| compound | symmetry | system | theory | orientation-averaged phonon thermal conductivity at room temperature from the Boltzmann transport equation using r²SCAN and a modified mass for one element [W/m-K] | lattice thermal conductivity along the most conductive direction at room temperature (BTE, r2SCAN, atomic mass of one element changed) [W/m-K] | lattice thermal conductivity along the least conductive direction at room temperature (BTE, r2SCAN, one element's atomic mass modified) [W/m-K] | lattice thermal conductivity anisotropy κ_max/κ_min at room temperature with one element's mass changed (BTE, r2SCAN) | orientationally averaged lattice thermal conductivity κ_l at room temperature with monoisotopic elements and mass substitution on one species (Peierls–Boltzmann equation, r2SCAN) [W/m-K] | r²SCAN BTE mode-averaged phonon linewidth normalized by frequency at room temperature with mass substitution on one element [%] |
|---|---|---|---|---|---|---|---|---|---|
| Al2GeSe | I-42d | temperature: 300, mass of: Al, mass: 9.0 | Boltzmann equation in r2SCAN, with Al's mass set to 9 | 33.46 | 34.93 | 30.51 | 1.14 | 41.11 | 0.70 |
| Co2Al4O9 | #165 | temperature: 300, mass of: Co, mass: 69.7 | Boltzmann equation in r2SCAN, with Co's mass set to 69.7 | 32.08 | 32.16 | 31.92 | 1.01 | 32.35 | 0.50 |